Computed values

Compound; Space group; System; Theory; Remark; Result
heavily Sb-doped Si3Ge (P-4m2) with 6.25% substitution on the Ge sublattice (7.5×10²⁰ cm⁻³); -; ordered alloy supercell, periodic charge-neutral doping, pristine r2SCAN lattice constants, SOC not included; HSE06 on r²SCAN geometries; "not checked against measurements; the sampled k-points may miss some valleys"; height of the Fermi level above the conduction band bottom in the undoped crystal with the same free-electron density and a uniform neutralising background 0.409 eV
layered hexagonal GaN alloyed with Gd (8.33% of the cation sublattice), flat layers imposed; -; stress-free, Ga44Gd4N48 SQS supercell, one configuration; r²SCAN+rVV10; not checked against measurements; energy above the wurtzite phase 422.9 meV per formula unit
InGaZnO4 (amorphous); -; "O atom (bonded to 2 Ga and 1 Zn; 2.82 Å from the defect) at interstitial H (charge -1; as a hydroxyl; nearest metals Zn at 2.4 Å, Ga at 2.5 Å, Ga at 2.7 Å, Zn at 2.9 Å and Zn at 2.9 Å)"; HSE06 on r²SCAN geometries; "such values missed their lab check; a learned potential made the glass; it may ionize in a larger cell; metals trap two of the electrons, and in HSE06 such forms are almost never as stable as charge +1"; ¹⁷O QCC (C_Q) 4.35 MHz
gaseous Pt(CO)3(PH3); -; name: tricarbonyl(phosphine)platinum; ωB97M-V without VV10//ωB97X-D3(BJ); -; net dipole moment 2.84 D
shorted BaTiO3-based FeCAP (P4mm phase, (001) orientation) with Al(001) electrodes; -; 16 cation planes thick, ending in TiO2 below and BaO above, fcc Al strained to fit the film, abrupt single-domain model, polarized toward the top interface, polarity named as it started; TASK on r²SCAN+rVV10 geometries; "not checked against measurements; the film lost most of its polarization as it relaxed; an electrode reconstructed; carriers spilled into the film in r2SCAN+rVV10, so barriers and fields reflect a pinned band edge, not the interface; rough, as the potential in the film isn't linear"; out-of-plane internal field E_int in the film (positive if parallel to the polarization) -1.3 MV/cm
orthorhombic TiSi2 (titanium disilicide); Cmcm; migration of a lattice Si atom into a neighboring V_Si site, jump distance 3.13 Å, (Δx, Δy, Δz) = (0.5, -0.19, 0) fractional, start: Si on 4c, dNN(Si-Si) = 2.38 Å, end: Si on 4c, dNN(Si-Si) = 2.51 Å; RPBE + a wind-force scattering model; "the same calculation in r2SCAN missed its lab check; the scattering model may not suit this case; its sign is often wrong in transition metals"; electron-wind coefficient K = Z*_wind ρ for current along the jump (negative for a push along the electron flow) -113 μΩ-cm
gas-phase dissociative electron attachment e⁻ + EtCpH → EtCp + H⁻; -; parent molecule: 1-ethylcyclopentadiene; CCSD(T)//ωB97X-D3(BJ); not checked against measurements; reaction threshold energy from thermochemistry at 0 K 2.74 eV
cubic W (wolfram); Im-3m; [1-11] step on the (110) surface, average over 10-fold coordinated W atoms (neighbors within 3.28 Å) on the stepped (4 3 -1) surface with 9.0 Å wide terraces and unreconstructed single-layer steps; GGA-PBEsol; -; "outward displacement from the bulk position normal to the vicinal surface -0.09 Å; mean bond strain with respect to the bulk crystal -1.4 %; centre of the occupied d band (εd − EF) -2.47 eV"
methylated amorphous SiO2 (a model of SiOCH), with 2.8 Si-CH3 and 1.4 OH per nm², carrying the product of O-H* + RuCp2 → O-Ru(C5H5)* + CpH; -; H2 adsorbed, cell footprint 1.45 nm², gas pressure set to 10 Pa; transition-state theory on optB88-vdW//r²SCAN+rVV10; "not checked against measurements; one patch of a glass that a learned potential made; the slab may have a lower form"; log10 of the equilibrium site occupancy (fraction of sites) by the intact molecule at 250 °C, neglecting reactions -7.7
perovskite-structured SrTiO3 with 1 vacancy on the Ti sublattice and 2 on the O sublattice per 4 f.u.; -; most favorable arrangement found, no external stress; HSE06 on r²SCAN+rVV10 geometries; not checked against measurements; energy relative to 0.75 perovskite SrTiO3 + 0.25 rock-salt SrO 533.6 meV per formula unit
hexagonal SiC (carborundum); P63mc; Si primary knock-on atom (PKA), 4H structure, one of the nonequivalent lattice sites, 4-fold coordinated by C, 192-atom simulation cell, T = 0 K, initial velocity along [1 -0.01 -0.99 -0.23] at 4° to a nearest-neighbor direction, aimed 0.1 Å wide of the C atom 1.9 Å ahead; r²SCAN molecular dynamics; "not checked against measurements; from the kinematics of one head-on collision with a free atom"; "minimum incident Xe ion energy to transfer the threshold displacement energy (any surviving defect) 33.9 eV; threshold electron energy for any lasting knock-on damage 209 keV"
bare, unpassivated (0001) surface of the α polymorph of Al2O3; -; "Se atom (in HSe; bonded to H, and to Al of the surface) of reacted H2Se (split into HSe (on Al) and H (on O)), 0.73 nm⁻² coverage"; PBEsol ΔSCF on r²SCAN+rVV10 geometries; "its lab check passed, but had no case like this; its calibration, in a metal, may not carry over; other products may be lower"; Se 3d5/2 core-electron binding energy (CEBE) from the adsorbate-free substrate's vacuum level on a scale anchored to one measured line 59.25 eV
unpassivated silicon (100) in the p(2×2) tilted-dimer structure; -; "I atom (in I3Ti; bonded to Ti, and to Si of the surface; one of 2 alike) of reacted TiI4 (split into I3Ti (on Si) and I (on Si)), 0.85 nm⁻² coverage"; PBEsol ΔSCF on r²SCAN+rVV10 geometries; "not checked against measurements; other products may be lower"; core-level I 3d5/2 binding-energy shift (relative to I bonded to Ti in gaseous titanium tetraiodide) -1.20 eV
In-Ga-Zn oxide (amorphous, 2:1:2 metal atomic ratio); -; "Ga atom (bonded to 4 O; 3.80 Å from the defect) at an O vacancy (charge 0; the missing O was bonded to 2 In, 1 Ga and 1 Zn; nearest metals Zn at 1.5 Å, In at 1.9 Å, Ga at 2.5 Å, In at 2.6 Å and Zn at 3.1 Å)"; HSE06 on r²SCAN geometries; "such values missed their lab check; a learned potential made the glass"; NQCC C_Q for Ga-71 -15.7 MHz
decomposition of adsorbed Mo(CO)(NO) to adsorbed Mo(CO) and adsorbed NO on the Mo(321) surface; -; -; RPBE//rev-vdW-DF2; this method puts whole depositions too far uphill; energy change of the surface reaction, each species adsorbed on its own 0.54 eV
gas-phase reaction Fe(C6H6)(C4H6) → Fe(C4H6) + C6H6; -; C4H6: butadiene; a collision-limit estimate on PBE0-D3(BJ); not checked against measurements; "log10(k∞,max/s⁻¹) at 200 °C 4.7; log10(k∞,max/s⁻¹) at 300 °C 7.5; log10(k∞,max/s⁻¹) at 400 °C 9.4"